First-principles data

PuI3 (space group Cmcm) by HSE06+D3(BJ) -> maximum spin magnetic moment on a single atom 4.918 μB
Sn<sub>2</sub>HfGeO<sub>8</sub> (space group P-4m2, no. 115), nitrogen dopant on an oxygen site (N<sub>O</sub>) (next to 1 Hf and 2 Sn), 1 out of 16 by LDA -> net magnetic moment of the simulation cell (spin only) 0.993 μB, maximum spin magnetic moment on a single atom 0.291 μB